Calculated properties

* clean Si(001)-(2×1) surface, band of the Si-H stretch of SiH bonded to C and two Si (one mode per cell) at the reacting site after the step Si2H6(g) → Si2H5* + H* (at the two atoms of one dimer (bare Si and bare C)), 2.4 nm² cell: r²SCAN+rVV10 (remark: not checked against measurements; this method's intensities are noisy on Si and Ge, and weak ones by twofold or more; the product may have lower forms) infrared intensity (per cell, field normal to the surface) 4.1 km/mol
* OH-terminated amorphous SiO$_{2}$ (4.1 OH nm⁻²), band of the O-H stretch of hydrogen-bonded OH bonded to Si (the higher in wavenumber of 2 such; one mode per cell) at the reacting site before the step O-H* + O-SiCl3* → (O)2SiCl2* + HCl (earlier: SiCl4 binds at O-H and loses Cl as HCl), 1.5 nm² cell: rev-vdW-DF2 (remark: not checked against measurements; one small patch, and a learned potential made the glass) infrared intensity (per cell, field normal to the surface) 31 km/mol